Simulation summary

monoclinic TiGe3 (space group No. 11) was studied in DFT (r2SCAN), where its formation energy equals -0.3 eV/atom.
triclinic Hf3S5 (space group No. 2) was studied in r²SCAN+rVV10, where its formation energy equals -1.8 eV/atom.